Simulation summary

Within PBEsol, ZrNbSi2As2 (P4mm) (on the lattice of TiNbSi2As2) is found to have a ρ0λ along c of 43.69 10⁻¹⁶ Ω m².
Within r²SCAN, AlZn3Ca (I4mm) is found to have a ρ0λ along c of 10.31 10⁻¹⁶ Ω m².
Ta3Pd2Zn (P4mm) was studied in r²SCAN, where its ρ0λ along c equals 31.55 10⁻¹⁶ Ω m².
Al5Ga (P-3m1) was studied in PBEsol, where its ρ0λ along c equals 5.343 10⁻¹⁶ Ω m².
Within PBEsol, SrPt2SiAl (I-4m2) (on the lattice of SrPt2GaAl) is found to have a ρ0λ along c of 30.21 10⁻¹⁶ Ω m².
V3Mo2 (I4/mmm) (on the lattice of Ti3Mo2) was studied in r²SCAN, where its ρ0λ along c equals 9.503 10⁻¹⁶ Ω m².
Within PBEsol, Ga2PtSrSi (I4mm) (on the lattice of SrPtAl2Si) is found to have a ρ0λ along c of 14.84 10⁻¹⁶ Ω m².
CuAl2-type NiTa2 (I4/mcm) was studied in r²SCAN, where its ρ0λ along c equals 9.068 10⁻¹⁶ Ω m².
Within r²SCAN, SrBa3 (P4/mmm) is found to have a ρ0λ along c of 37.99 10⁻¹⁶ Ω m².
Within r²SCAN, NiPdGe (P4/nmm) (+0.5% uniaxial strain along [001]) is found to have a ρ0λ along c of 31.45 10⁻¹⁶ Ω m², a strain energy per atom of 0.228 meV/atom and a uniaxial tensile stress (negative in compression) of 1.038 GPa.
BaIr (R-3m) was studied in LDA, where its ρ0λ along c equals 57.12 10⁻¹⁶ Ω m².
Within PBEsol, CaGeO (P4/nmm) is found to have a ρ0λ along c of 380.9 10⁻¹⁶ Ω m².
Cu2Sc2C (R-3m) (on the lattice of Sc2Ag2C) was studied in r²SCAN, where its ρ0λ along c equals 47.78 10⁻¹⁶ Ω m².
Within r²SCAN, AuLaN (P4/nmm) is found to have a ρ0λ along c of 17.50 10⁻¹⁶ Ω m².
Within r²SCAN, B3N2As (P3m1) (at 4 GPa) is found to have a ρ0λ along c of 48.25 10⁻¹⁶ Ω m².
SrCu2Ga3 (P6/mmm) (on the lattice of SrPd2Ga3) was studied in PBEsol, where its ρ0λ along c equals 12.78 10⁻¹⁶ Ω m².